Calculated properties

Mn4RhPt [F-43m]
functional: PBEsol+SOC
remark: not the ground state
density of electronic states g(E) within roughly 0.2 eV on either side of the Fermi level: 1.528 states/eV per atom
maximum atom-resolved spin moment: 1.047 μB
largest absolute orbital contribution to an atom's magnetic moment: 0.028 μB

hexagonal Cu₁₀AlPt intermetallic [#189], fixed Cu₁₀AlIn cell
functional: r2SCAN
remark: doubtful
589 nm refractive index: 1.719

tetragonal Fe₆InGe (iron indium germanide) [#123]
functional: MACE-MPA-0 (machine-learned potential)
elastic tensor component C44: 105.1 GPa
VRH Poisson's ratio: 0.344
v_L (polycrystal): 5.257 km/s
transverse wave speed c_T in a polycrystalline solid: 2.561 km/s
Debye temperature from elastic wave velocities: 363.7 K

VNbWRu3 [P4mm], +1.6% biaxial strain in the (001) plane
functional: r2SCAN
mean atomic volume: 15.0 Å3/atom

orthorhombic Zr₂MnIr₂CuAl₂ [#42], (100) in-plane biaxial strain of +2.25%
functional: r2SCAN
density of electronic states g(E) within roughly 0.4 eV on either side of the Fermi level: 0.380 states/eV per atom
strain energy: 14.62 meV/atom
mean in-plane normal stress in the tension-positive convention: 6.659 GPa

Ti4MoGeSi2 [Imm2], +2.4% biaxial strain in the (001) plane, other dimensions held
functional: LDA
density of electronic states g(E) within roughly 0.2 eV on either side of the Fermi level: 0.659 states/eV per atom

trigonal Cu₂MnAlO₄ (copper manganese aluminum oxide) [#164]
functional: r2SCAN
net magnetization: 0.50 μB/atom

Pb3MgSe4 [I4/mmm]
functional: r2SCAN
ΔE_f: -0.81 eV/atom

tetragonal HfZrSn₂As₂ (hafnium zirconium tin arsenide) [#99]
functional: OFR2
mean atomic volume: 21.1 Å3/atom

trigonal Cd₂Zn₄SeTe₅ [#156]
functional: HSE06
ΔE_f: -0.61 eV/atom

trigonal Fe₉Al₂Ge (iron aluminum germanide) [#164]
functional: PET-OMat-S (machine-learned potential)
incompressibility: 135 GPa

hexagonal La₂S₂HF [#187]
functional: HSE06
computed lowest direct band-gap energy E_dir: 3.174 eV
directionally averaged hole effective mass (harmonic mean): 0.925 m₀
shear modulus (VRH average): 51.11 GPa
Hill-averaged Young's modulus: 128.5 GPa
elastic tensor component C11: 178.4 GPa
elastic tensor component C12: 76.03 GPa

HfZrSi2O8 [Pm]
functional: r2SCAN
remark: doubtful
directionally averaged hole effective mass (harmonic mean): 3.161 m₀

urea phase IV (CH₄N₂O), at 1 GPa
functional: TASK
computed lowest direct band-gap energy E_dir: 6.824 eV

C10H8 [P21/c], at 1 GPa
functional: rVV10
directionally averaged hole effective mass (harmonic mean): 2.067 m₀

tetragonal SrTaO₃ (strontium tantalum oxide) [#140]
functional: HSE06
density of electronic states g(E) within roughly 0.4 eV on either side of the Fermi level: 0.197 states/eV per atom